Simulation summary

Q: What does r2SCAN give for Ni at the [1-10]-tilt Σ3 (111) symmetric grain boundary in bcc W (interstitial solute, N/A = 5.75 nm⁻²)?
A: The nearest-neighbor Ni-W distance (shortest) is 2.33 Å, the Bader charge on the nickel solute is -0.69 e and the grain boundary expansion relative to the clean boundary, measured along the boundary normal is 0.49 Å.